{"compound": "ScCu4Cd", "space_group": "F-43m", "system": "+1.2% biaxial strain in the (110) plane", "method": "optPBE-vdW", "density of states within about 0.2 eV of the Fermi level [states/eV per atom]": 0.492, "energy relative to the unstrained cell [meV/atom]": 2.353, "mean in-plane stress, positive in tension [GPa]": 2.214}
{"compound": "hexagonal rhodium monoboride", "method": "WC", "density of states within about 0.2 eV of the Fermi level [states/eV per atom]": 0.130}
{"compound": "Hf2GaC", "space_group": "P63/mmc", "method": "HSE06", "density of states within about 0.2 eV of the Fermi level [states/eV per atom]": 0.217}
{"compound": "Mg6Ga2N", "space_group": "Fm-3m", "method": "r2SCAN-L", "density of states within about 0.2 eV of the Fermi level [states/eV per atom]": 0.433}